Calculated properties

Within DFT (PBE), tetragonal BaTiO3 (P4mm) (-0.5% uniaxial strain along [001]) is found to have a mean transverse strain of 0.107 %.
CdO₇Si₂Sn (C2) was studied in DFT (PBEsol), where its computed smallest direct gap equals 2.724 eV.
Within MEAM (force field), L11 CuPt (R3̄m) (under biaxial strain of +1% in the (0001) plane, other dimensions fixed) is found to have an energy relative to the unstrained cell of 4.276 meV/atom and a mean in-plane stress, positive in tension of 4.800 GPa.
GeIrPt₃Si₃ (Pm) (16 GPa) was studied in DFT (PBEsol), where its density of states within about 0.2 eV of the Fermi level equals 0.212 states/eV per atom.
Within r2SCAN meta-GGA, lithium hexafluoroaurate (R3̄) (ε_biax = -1.6% in the (0001) plane) is found to have a lowest optical phonon at the zone centre (negative if imaginary) of 129.8 cm⁻¹.
F₉Fe₂NaSn (C2/c) was studied in r2SCAN meta-GGA, where its net moment equals 0.00 μB per atom.
Within DFT (PBEsol), GeNi₄Si₃ (Pm) (-0.75% [001] uniaxial strain) is found to have a density of states within about 0.2 eV of the Fermi level of 0.258 states/eV per atom.
AlLuNb₂O₈ (Cm) was studied in r2SCAN meta-GGA, where its energy of formation equals -3.20 eV per atom.
Within SevenNet-l3i5 (machine-learned potential), MoN₂Ti (P3m1) is found to have an energy of formation of -0.86 eV per atom.
B2 cesium bromide was studied in DFT (PBEsol), where its volume equals 38.1 Å³ per atom.
GaN₃Y₂ (P3m1) was studied in DFT-LDA, where its computed smallest direct gap equals 0.898 eV.
CdH₂O₂ (P3̄m1) (ε_biax = -1.6% in the (0001) plane) was studied in DFT-LDA, where its energy relative to the unstrained cell equals 2.478 meV/atom and its mean in-plane stress, positive in tension equals -2.807 GPa.